DFT results

crystal; case; method; result
gaseous SnCl2(AsH3)⁺; doublet, cation of: (arsine)dichlorotin; ωB97X-D3(BJ); "Hirshfeld charge of the tin atom 0.59 e; Hirshfeld atomic charge of each Cl -0.08 e; Hirshfeld charge on the arsine ligand 0.57 e; Sn Hirshfeld spin population 0.57; Hirshfeld spin density on each chlorine atom 0.15; Hirshfeld spin population on the arsine ligand 0.13"
gaseous SnCl3(OH)⁺; doublet, cation of: trichloro(hydroxo)tin; ωB97X-D3(BJ); "Hirshfeld charge of the tin atom 0.76 e; lowest Hirshfeld (stockholder) charge at any one chlorine centre 0.00 e; highest net charge on an individual chlorine atom from Hirshfeld population analysis 0.10 e; Hirshfeld charge of the hydroxo ligand 0.12 e; Sn Hirshfeld spin population 0.01; least positive Hirshfeld spin population of any chlorine atom -0.01"